Compound; Symmetry; Case; Functional; Remark; Conduction band minimum below the vacuum level [eV]; expt.
PbCdSSe; R3m; (11-20) surface plane, 6.3-Å-thick slab; DFT (PBE); -; 3.72; -
ordered GaTe0.5Se0.5; R3m; atomically thin sheet, 3 monolayers; rVV10; doubtful; 4.33; -
Cd2ZnTe3; Cmc2_1; (1 1 0) surface plane, 4.4-Å-thick slab; DFT (PBEsol); -; 3.24; -
Ga2AlSb3; P3m1; (11-20) surface, 6.6 Å film; DFT-LDA; -; 4.71; -
In3AlGaN2As3; Cm; (0 1 0) surface plane, 7.8-Å-thick slab; r2SCAN meta-GGA; -; 4.24; -
GeSe; -; As substituting for Se in a sheet, under -1% of biaxial strain in its plane, 1 in 16; PBE+D3(BJ); doubtful; 4.39; -
ordered Hf0.5Ti0.5Se2; C2/m; atomically thin sheet, 2 monolayers; r2SCAN meta-GGA; -; 5.43; -
antifluorite K2PtCl6; Fm-3m; (1 1 0) surface plane, 6.9-Å-thick slab; DFT (PBEsol); -; 4.86; -
wolframite InTaO4; P2/c; (0 1 0) surface plane, 5.8-Å-thick slab; PW91; -; 4.57; -
ordered Cs0.25K0.75Cl; R-3m; (11-20) surface plane, 6.9-Å-thick slab; DFT (PBE); -; 1.52; -
Ge; -; (0 0 1) surface plane, hydrogen-terminated film, 5.7 Å thick; DFT-LDA; -; 3.27; -
ZrO2; Pca2_1; (1 0 0) surface plane, 13.1-Å-thick slab; DFT (PBE); doubtful: the cells may differ in a second way, such as a distortion that only some of them made, so their differences needn't come from the stated change; 3.62; ZrO2 (phase not stated): electron affinity = 2.5 eV